{"compound": "TlCu16B15Se32", "space_group": "I-4", "method": "r2SCANh", "magnetic moment [μ_B/atom]": 0.00}
{"compound": "Gd7Ni8SbO16", "space_group": "C2/m", "method": "HSE06", "remark": "the magnetic order is undecided", "magnetic moment [μ_B/atom]": 1.28}
{"compound": "MnCo4Sn6", "space_group": "Cm, #8", "method": "r2SCAN", "remark": "the magnetic order is undecided", "magnetic moment [μ_B/atom]": 0.00}
{"compound": "CaNb2O4", "space_group": "Pbcn, #60", "method": "HSE06", "magnetic moment [μ_B/atom]": 0.00}
{"compound": "Y3BiO7", "space_group": "Cmcm, #63", "method": "r2SCAN", "magnetic moment [μ_B/atom]": 0.00}
{"compound": "palladium diselenide", "space_group": "Pa-3, #205", "method": "r2SCAN", "magnetic moment [μ_B/atom]": 0.00}
{"compound": "CaZrSb", "space_group": "P4/nmm, #129", "method": "r2SCAN", "magnetic moment [μ_B/atom]": 0.00}
{"compound": "Ce2Mn3Cu9As7", "space_group": "P-6, #174", "method": "r2SCAN", "magnetic moment [μ_B/atom]": 0.00}
{"compound": "MoNi8", "space_group": "I4/mmm", "method": "r2SCAN", "magnetic moment [μ_B/atom]": 0.20}
{"compound": "CrVMoO7", "space_group": "P-1, #2", "method": "r2SCAN+U", "magnetic moment [μ_B/atom]": 0.00}
{"compound": "liberite (lithium beryllium silicate)", "method": "r2SCAN+rVV10", "magnetic moment [μ_B/atom]": 0.00}
{"compound": "Y7Au3", "space_group": "P63mc", "method": "r2SCAN", "magnetic moment [μ_B/atom]": 0.21}